Computed values

crystal, space group, method, result
Ca₂YZn₉, R3̄m, r2SCAN, mean Bader charge (Ca) 1.30 e; mean Bader charge (Y) 1.62 e; mean Bader charge (Zn) -0.47 e
CaNiP₂, I4̄m2, r2SCAN, mean Bader charge (Ca) 1.39 e; mean Bader charge (Ni) -0.04 e; mean Bader charge (P) -0.68 e
CaAgF₅, P1̄, r2SCAN, mean Bader charge (Ag) 1.61 e; mean Bader charge (Ca) 1.72 e; mean Bader charge (F) -0.67 e
Hf₂ZrNbO, P4/mmm, r2SCAN, mean Bader charge (Hf) 0.80 e; mean Bader charge (Zr) 0.98 e; mean Bader charge (Nb) -1.02 e; mean Bader charge (O) -1.56 e
WOF₃, P2₁2₁2₁, r2SCAN+U, mean Bader charge (W) 3.08 e; mean Bader charge (O) -1.08 e; mean Bader charge (F) -0.67 e
Sr₂CuSn₃, Fmmm, r2SCAN, mean Bader charge (Sr) 1.41 e; mean Bader charge (Cu) -0.44 e; mean Bader charge (Sn) -0.79 e
BaLaAgTeSe2, Cmcm, r2SCAN+rVV10, mean Bader charge (Ag) 0.04 e; mean Bader charge (Ba) 1.46 e; mean Bader charge (La) 1.81 e; mean Bader charge (Te) -0.97 e; mean Bader charge (Se) -1.17 e
Tl₂CaNb₂O₇, C2/m, r2SCAN+rVV10, mean Bader charge (Tl) 0.75 e; mean Bader charge (Ca) 1.66 e; mean Bader charge (Nb) 2.87 e; mean Bader charge (O) -1.27 e
YScBrCl₂, C2/m, r2SCAN+rVV10, mean Bader charge (Y) 1.62 e; mean Bader charge (Sc) 0.69 e; mean Bader charge (Br) -0.75 e; mean Bader charge (Cl) -0.78 e
AsTe₃, Cmmm, r2SCAN+rVV10, mean Bader charge (As) -0.04 e; mean Bader charge (Te) 0.01 e
Ca2MgPt2Al3, Cm, r2SCAN, mean Bader charge (Ca) 1.37 e; mean Bader charge (Mg) 1.37 e; mean Bader charge (Pt) -3.68 e; mean Bader charge (Al) 1.08 e
MgZrCoRh, P4mm, r2SCAN, mean Bader charge (Mg) 1.56 e; mean Bader charge (Zr) 1.48 e; mean Bader charge (Co) -1.36 e; mean Bader charge (Rh) -1.69 e